{"formula": "isolated Cu adatom on Cu(100) with in-surface Mo at a concentration of 1/4 ML", "xc": "transition-state theory on RPBE with PBEsol's prefactor", "remark": "not checked against measurements; the added element's arrangement is assumed; the prefactor is assumed, and may be tenfold off", "rate per path of exchange with a surface atom (25 °C) [s⁻¹]": 7.0, "rate per path of exchange with a surface atom (100 °C) [s⁻¹]": 1600, "rate per path of exchange with a surface atom (250 °C) [s⁻¹]": 780000, "rate per path of exchange with a surface atom (400 °C) [s⁻¹]": 2.4e+07}
{"formula": "single Mo adatom on Ru_1ML/Mo(110) (pseudomorphic)", "xc": "transition-state theory on r2SCAN+rVV10", "remark": "not checked against measurements; the added element's arrangement is assumed; the prefactor is assumed, and may be tenfold off", "rate per path of exchange with a surface atom (25 °C) [s⁻¹]": 280, "rate per path of exchange with a surface atom (100 °C) [s⁻¹]": 42000, "rate per path of exchange with a surface atom (250 °C) [s⁻¹]": 1.4e+07, "rate per path of exchange with a surface atom (400 °C) [s⁻¹]": 3.7e+08}